Calculated properties

r2SCAN+D4 predicts that Th2PN2H (space group Cmcm) has a net magnetic moment μ of 0.00 Bohr magnetons per atom.
r²SCAN gives SrZn2N2 (space group P-3m1) a net magnetic moment μ of 0.00 Bohr magnetons per atom.